DFT results

Formula; Theory; Result
lithium migrating across the O–Si(IV)–O unit around site 21 at a thick interface between Si(001) and SiO₂ (model D, total charge +1, 135° and 130° Si–O–Si bridges); HSE06; "formation energy referenced to the atom in crystalline Si and the host in the same charge state -2.84 eV; reaction energy ΔE for the diffusion step 0.0798 eV; migration barrier height ΔEm 0.601 eV"
As making the Si(0)-Si(+3)-O diffusion jump at the (111)-oriented Si/SiO₂ boundary strained by -7.8% (total charge -1, structural model A, entry no. 13: 2.34 Å Si-Si bond, 133° Si-O-Si angle); PET-MAD (a learned potential); "formation energy referenced to the atom in crystalline Si and the host in the same charge state 2.73 eV; reaction energy ΔE for the diffusion step 2.67 eV"
O hopping along C(for Si²⁺)-Ge(for Si³⁺)-O at a Si(001)/SiO2 interface, model B (entry 16: Si-Si 2.32 Å, Si-O-Si 138°) at +2.0% strain with charge +1; PET-MAD (a learned potential); "formation energy referenced to the atom in crystalline Si and the host in the same charge state 0.122 eV; reaction energy ΔE for the diffusion step 4.44 eV"
B jump across Si(II)-O-Si(IV) bridge no. 25 (bond angle 148°) in model A of the SiO₂/Si(001) interface with total charge +1; PET-MAD (a learned potential); "formation energy referenced to the atom in crystalline Si and the host in the same charge state 2.03 eV; migration barrier height ΔEm 1.19 eV"